Calculated properties

transition-state theory on r²SCAN+rVV10 run on bare W(110), dicarbonyl(methylcyclopentadienyl)(nitrosyl)molybdenum adsorbed on a full inhibitor layer of aniline (bound by aniline → C6H6N* + ½ H2; 2.0 per nm²), less one molecule per cell,, 1.48 nm² cell, gas at 10 Pa (remark: not checked against measurements; the adsorbed molecule has taken so much charge that it has all but reacted; with estimated vibrations) finished: log10 of the equilibrium fractional coverage by the intact molecule, ignoring reactions (250 °C) = 0.0
transition-state theory on r²SCAN+rVV10 run on amorphous HfO2 film surface with an areal OH density of 6.7/nm², tetrakis(dimethylamido)hafnium adsorbed on a full inhibitor layer of ethanethiol (bound by EtSH + OH* → C2H5S* + H2O; 3.3 per nm²), less one molecule per cell,, surface cell area 1.19 nm², p = 10 Pa (remark: not checked against measurements; one patch of a glass that a learned potential made; with estimated vibrations) finished: log10 of the equilibrium fractional coverage by the intact molecule, ignoring reactions (250 °C) = -4.0
transition-state theory on r²SCAN+rVV10 run on amorphous SiO2 film surface with an areal OH density of 4.1/nm², bis(cyclopentadienyl)dimethylhafnium adsorbed on a full inhibitor layer of butylphosphonic acid (bound by BuPO3H2 + OH* → PC4H10O3* + H2O; 3.4 per nm²), less one molecule per cell,, surface cell area 1.45 nm², p = 10 Pa (remark: not checked against measurements; one patch of a glass that a learned potential made; the slab has a lower form; with estimated vibrations) finished: log10 of the equilibrium fractional coverage by the intact molecule, ignoring reactions (250 °C) = -7.1
transition-state theory on optB88-vdW//r²SCAN+rVV10 run on TiN(111) terminated by a full O overlayer where the next N plane would sit, with one H per three O, (cyclopentadienyl)trimethoxohafnium adsorbed, surface cell area 0.93 nm², p = 10 Pa (remark: not checked against measurements; crowded by its periodic images) finished: log10 of the equilibrium fractional coverage by the intact molecule, ignoring reactions (250 °C) = -1.8